First-principles data

Task: estimate the r²SCAN result for Ag2HfIrO5 [P21].
Answer: ΔE$_{f}$ -1.58 eV per atom

Q: What does PET-MAD, harmonic, on a structure that the potential relaxed and DFT didn't give for YCu3O3 [P2/c]?
A: The wavenumber of the lowest-lying q = 0 optical phonon computed with an ML potential (negative for an unstable mode) is 41 cm^-1, the highest Γ-point phonon frequency without LO-TO splitting (machine-learning potential) is 668 cm^-1, the lowest cell-doubling zone-boundary phonon frequency (MLIP, imaginary modes shown as negative) is 24 cm^-1, the most negative phonon frequency (MLIP, 0 if no imaginary modes) is 0 cm^-1, the highest phonon wavenumber calculated with a machine-learning force field is 677 cm^-1 and the average phonon frequency from a machine-learning interatomic potential is 286 cm^-1.